Simulation summary

The metal atom (of those within 4 Å) whose 1s level changes most at an O vacancy (charge +2) in amorphous gallium zinc oxide with an atomic Ga:Zn ratio of 1:5 was studied in LAK on r2SCAN geometries (remark: such values missed their lab check; a learned potential made the glass; some sites include a lasting rearrangement of the glass), where its average magnitude of C_Q(⁶⁷Zn) over 7 such Zn sites equals 49.9 MHz, its ⁶⁷Zn C_Q magnitude (min of 7 Zn sites) equals 29.2 MHz, its largest absolute ⁶⁷Zn quadrupole coupling constant C_Q among 7 sites occupied by Zn equals 58.1 MHz and its 1σ scatter of absolute ⁶⁷Zn C_Q values over 7 sites occupied by Zn equals 9.5 MHz.
Within r2SCAN+rVV10 on rescaled rev-vdW-DF2 geometries, one B atom filling a monovacancy 3.0 Å beneath the Ru(10-10) surface (remark: the same calculation in rev-vdW-DF2 missed its lab check on pure metals) is found to have a substitutional incorporation energy (B source: gaseous BH3 minus 3/2 H2, Ru sink: crystalline Ru) of 1.09 eV and a segregation energy relative to the equivalent site 4.6 Å below the surface (negative if this site is favored) of 0.04 eV.
Within r2SCAN-D4/SMD//B3LYP-D4, the aqueous cleavage of the Si-O bond of SiF3-OSiH3 (a cluster model of SiO2) by HF (3 further explicit waters, etchant at 1 mol/L, associative path) (remark: this method missed its lab check; in ωB97M-V/SMD it lies below a neighboring minimum, so is no barrier from that side) is found to have a Gibbs free energy change at 25 °C from the isolated reactants to the third transition state (transfer of hydrogen) of 0.2 kJ mol⁻¹.
The reaction Si4H10(g) → Si2H5* + Si2H5* (dissociative adsorption) at the two atoms of one dimer (bare Ge and bare Ge) on otherwise hydrogen-terminated Ge(001) 2x1 surface (2.56 nm² surface cell) was studied in RPBE//r2SCAN+rVV10 (remark: r2SCAN+rVV10 missed its lab check on barriers), where its ΔE‡ (from the adsorbed state) equals 0.77 eV, its energy of the transition state above the separated reactants equals 1.06 eV, its barrier for the reverse reaction equals 1.97 eV and its energetic span δE, max(Ej − Ei) with state j after state i equals 1.06 eV.